Q: What does r²SCAN give for H interstitial in amorphous In-Ga-Zn-O (In:Ga:Zn = 1:2:1) (charge state -1, H forms a hydroxyl on an O with two Zn neighbours (1.95, 1.95 Å) and one In (2.64 Å), nearest other O 1.91 Å from H) (remark: a learned potential made the glass; this method's wavenumbers just missed their lab check)?
A: The harmonic vibrational frequency of the O-H stretch is 3462 cm-1, the O–H bond length is 0.979 Å and the net atomic charge of H from Bader analysis is 0.60 e.

Task: estimate the ωB97M-V//r2SCAN+rVV10 result for the CO adsorption complex on an isolated two-dimensional MoS2 single layer (intact molecule, surface coverage 0.72 nm^-2) (remark: not checked against measurements).
Answer: adsorption energy, defined as E(adsorbate/surface) − E(surface) − E(free adsorbate) -0.12 eV

Q: What does ωB97M-V/SMD//B3LYP-D4 give for the aqueous cleavage of the Ge-H bond of GeF3-H by HF2⁻ (3 further explicit waters, etchant at 1 mol/L, associative path) (remark: this method missed its lab check)?
A: The electronic energy of the pre-reaction complex with respect to the separated reactants is -18.5 kJ mol⁻¹, the first-intermediate (adduct) electronic energy relative to the free reactants is -83.3 kJ mol⁻¹, the electronic energy of the second transition state relative to the separated reactants (Ge-F forms and H transfer) is -72.6 kJ/mol, the ΔEel(separated reactants → adduct IM2) is -95.1 kJ mol⁻¹, the electronic energy of the third transition state relative to the separated reactants (Ge-H breaks and H transfer) is -20.1 kJ/mol and the electronic energy change from the isolated reactants to the product complex is -130.1 kJ mol⁻¹.

Q: What does TASK on r2SCAN geometries give for As-doped 4H-SiC (P6₃mc, 0.781% of Si sites substituted, 3.8×10²⁰ cm⁻³) (neutral dopant in a periodic supercell, quasi-cubic site with 4 C neighbors, undoped r2SCAN lattice parameters, 3m site symmetry, without SOC) (remark: not checked against measurements; another form is close in energy, and other methods may prefer it)?
A: The Fermi energy measured from the bottom of the conduction band in the dopant-free host with as many added electrons and a uniform neutralizing background is 0.246 eV.

Task: estimate the DD-PBE0 on HSE06 geometries result for interstitial H next to interstitial H in β-Si3N4 (space group P63/m) (charge -1, spin 1/2, about Cs symmetry, nucleus: Si with 4 N at 1.71 to 1.74 Å, 5.58 Å from the atom with the most spin) (remark: this charge is never the stable one).
Answer: spin-up minus spin-down electron count in the atom's Voronoi cell 0.003 electrons

Q: What does r²SCAN give for Si-site P at the symmetric tilt grain boundary with (103) boundary plane and [010] tilt axis in C11b WSi2 (1.00 nm² per solute atom) (remark: not checked against measurements)?
A: The E_seg at the most stable segregation site, relative to a substitutional site in bulk WSi2 (negative if bound) is -0.18 eV.

Task: estimate the CCSD(T)//PBE0-D3(BJ) result for the gas-phase reaction NbMe5 + NH3 → NbMe4(NH2) + CH4 (remark: not checked against measurements; the barrier from the reactants' complex may be much higher).
Answer: ΔH‡ (298 K), one step, relative to separated reactants 42.0 kJ mol⁻¹

Task: estimate the r2SCAN+rVV10 result for the 180° domain wall on the (100) plane in tetragonal KNbO3 (-2% biaxial strain, ⊥ Ps).
Answer: mean Nb bond length inside a domain 2.004 Å, mean K bond length inside a domain 2.824 Å, Nb mean bond length (domain wall) 2.004 Å, K mean bond length (domain wall) 2.824 Å, ⟨d(K)⟩, saddle point of wall motion 2.824 Å and ⟨d(Nb)⟩, saddle point of wall motion 1.996 Å

Q: What does rev-vdW-DF2//r2SCAN+rVV10 give for the reaction HF(g) → HF(surface, split or whole) on AlN(10-10), with one NH2 on each top Al and one H on each top N, after adsorbing 6.5 HF per nm² (simulation cell with a 0.93 nm² cross-section parallel to the surface) (remark: not checked against measurements)?
A: The cumulative average reaction energy up to this coverage, starting from zero is -1.62 eV and the incremental reaction energy, averaged from 4.3 per nm² up to this coverage is -1.62 eV.

Q: What does transition-state theory on ωB97M-V//r2SCAN+rVV10 give for the reaction O-H* + HfI4 → O-HfI3* + HI at a full inhibitor layer of bis(dimethylamino)dimethylsilane (bound by SiMe2(NMe2)2 + H* → SiC4H12N* + C2H7N; 2.1 per nm²) on amorphous SiO2 surface with an OH density of 4.1 nm⁻² (supercell area 1.45 nm², p_gas = 10 Pa) (remark: not checked against measurements; one patch of a glass that a learned potential made; the slab has a lower form; with estimated vibrations)?
A: The activation energy of the reaction from the adsorbed state, from the local Arrhenius slope at 250 °C is 0.76 eV, the log k (base 10, k in s⁻¹) for the surface reaction from the adsorbed state at 250 °C is 5.8, the base-10 logarithm of the reverse rate coefficient in s⁻¹ at 250 °C is 9.4 and the decadic logarithm of the reaction probability per incident molecule at 250 °C is -1.7.

Task: estimate the r2SCAN+rVV10 result for Sb on Sn's site in free-standing monolayer SnS (puckered) (remark: not checked against measurements).
Answer: formation enthalpy of the neutral defect relative to solid Sb and α-Sn 1.48 eV

Task: estimate the r2SCAN ΔSCF on r2SCAN+rVV10 geometries result for a C atom (in C2H6N; bonded to 3 H and N; one of 2 alike) of the adsorbed product of the step SiMe3* → SiMe2* + Me* (earlier: SiMe3(NMe2) dissociates at its bond to NMe2) on adsorbate-free Al(111) (at a coverage of 0.91/nm²) (remark: its lab check passed, but had no case like this; the product may have lower forms).
Answer: C 1s BE (vs. EF, one-point calibration to experiment) 285.78 eV

Task: estimate the r²SCAN result for a Zn atom (bonded to 4 O at 1.91 to 2.04 Å) in reduced-density amorphous InGaZnO4 (ρ = 5.24 g cm⁻³) (quenched, defect-free, sample ID 7) (remark: such values missed their lab check; a learned potential made the glass).
Answer: zinc-67 quadrupolar coupling C_Q 21.1 MHz and EFG asymmetry parameter η 0.31

Task: estimate the B2GP-PLYP-D3(BJ)//ωB97X-D3(BJ) result for the gas-phase ion-pair formation e⁻ + n-Si4H10 → Si2H5⁺ + Si2H5⁻ + e⁻ (parent molecule: tetrasilane) (remark: not checked against measurements).
Answer: thermochemical threshold Eth(0 K) 8.99 eV

Q: What does BEEF-vdW on rev-vdW-DF2 geometries give for an ordered monolayer of the thiol C11H24OS (R-SH → RS* + H*, R = 11-hydroxyundecyl, H* on a surface anion) on bare (0001) surface of α-Al2O3 (packing density 2.56 molecules/nm², 1 per supercell) (remark: not checked against measurements)?
A: The average reaction energy per adsorbate (uncoated surface and gas as reference, negative = favourable) is -1.71 eV.

Q: What does RPBE//rev-vdW-DF2 give for the reaction CuCl* → Cu* + Cl* on Al-terminated θ-CuAl2(001) precovered with 4.1 CH3 per nm² (1.46 nm² cell) (remark: the surface itself rearranges; an adsorbed state may be short-lived; it may split as it lands; no saddle, as the path falls straight to the products)?
A: The E_max(proposed path) − E(adsorbed reactant) is 0.08 eV.

Task: estimate the a collision-limit estimate on CCSD(T)//PBE0-D3(BJ) result for the gas-phase reaction [ZnMe(OAc)]2 → 2 ZnMe(OAc) (remark: not checked against measurements).
Answer: log10 of the upper-bound first-order rate constant (s⁻¹) in the high-pressure limit at 200 °C 8.7, log10 of the upper-bound first-order rate constant (s⁻¹) in the high-pressure limit at 300 °C 10.5 and log10 of the upper-bound first-order rate constant (s⁻¹) in the high-pressure limit at 400 °C 11.7

Task: estimate the a mean-field microkinetic model on optB88-vdW//rev-vdW-DF2 (worse than guessing on published processes) result for Rh-on-Rh(111) thermal ALD (CpRh(cod) → NH3 → H2) (doses: 10 Pa for 2 s then 100 Pa for 10 s then 100 Pa for 10 s, with 5 s purges, cod: 1,5-cyclooctadiene) (remark: this model missed its lab check; the model has no sink for the precursor's carbon, so any that stays limits growth; no growth of Rh; that may be false, as this functional puts deposition too far uphill).
Answer: net Rh deposition per ALD cycle at 100 °C 0.00 atoms/nm²

Task: estimate the HSE06 on r2SCAN+rVV10 geometries result for (Ga,Sc):ZrO2, tetragonal P42/nmc, 6.25% Ga plus 6.25% Sc cation-site substitution with compensating vacancies on 3.12% of O sites (zero stress, one Zr28Ga2Sc2O62 special quasirandom structure (SQS)) (remark: not checked against measurements).
Answer: calculated band gap (counting any defect levels) 5.48 eV

Task: estimate the r2SCAN ΔSCF on r2SCAN+rVV10 geometries result for a C atom (bonded to H, O and 2 C) of intact adsorbed iPrOH on hydroxylated anatase TiO2(001) at a terminal OH coverage of 4.7 nm⁻² (at a coverage of 0.78/nm²) (remark: not checked against measurements; the real surface's full reconstruction is left out).
Answer: core-level C 1s binding-energy shift (relative to C bonded to H, O and 2 C in gaseous iPrOH) -0.14 eV, initial-state part of the C 1s shift (relative to C bonded to H, O and 2 C in gaseous iPrOH) 1.20 eV and final-state (screening) part of the C 1s shift (relative to C bonded to H, O and 2 C in gaseous iPrOH) -1.34 eV

Task: estimate the HSE result for an indium–boron defect pair (In(Si)–B(Si)) in silicon (Si) (μ_tot(q = -1) = 1 μB, μ_tot(q = -2) = 0 μB) (remark: the pair isn't bound at some charges).
Answer: E(-/2-) - E_VBM 0.62 eV and E_CBM - E(-/2-) 0.52 eV

Q: What does B2GP-PLYP-D3(BJ)//ωB97X-D3(BJ) give for the reaction Hf(SH)2(g) → Hf(SH)(g) + SH(g) (remark: not checked against measurements; spin-contaminated)?
A: The bond dissociation energy D_0 is 4.17 eV.

Task: estimate the PBEsol (partly with r2SCAN force constants) + T-matrix and Boltzmann transport result for W on C's site in 3C-SiC (space group F-43m) (charge +4, W relaxed off the site, like an interstitial beside a vacancy, no free-carrier scattering, 1e20 defects/cm³) (remark: the same calculation in r2SCAN missed its lab check on dopants that give free carriers; the defect's scattering is probably a little low).
Answer: mean phonon-defect scattering rate at 2 THz (force-constant perturbation only) 2.0 ns⁻¹, mean phonon-defect scattering rate at 3 THz (force-constant perturbation only) 22 ns⁻¹, mean phonon-defect scattering rate at 4 THz (force-constant perturbation only) 260 ns⁻¹, mean phonon-defect scattering rate at 6 THz (force-constant perturbation only) 110 ns⁻¹, mean phonon-defect scattering rate at 8 THz (force-constant perturbation only) 210 ns⁻¹ and mean phonon-defect scattering rate at 12 THz (force-constant perturbation only) 250 ns⁻¹

Q: What does r2SCAN on r2SCAN+rVV10 geometries give for a surface Ti atom (bonded to 8 Si, and to Cl and Al of the adsorbate; 0.1 Å above the adsorbate-free surface's top heavy atom) beside reacted AlCl3 (inserted into a surface bond) on bare C54-TiSi2(001) (coverage 0.64 per nm²) (remark: the thin slab distorts; the surface is metastable, as it has a lower form; other products may be lower)?
A: The Bader charge on Ti in the ground state is 1.33 e and the Bader atomic charge q(Ti) in the core-hole final state, hole charge counted is 0.93 e.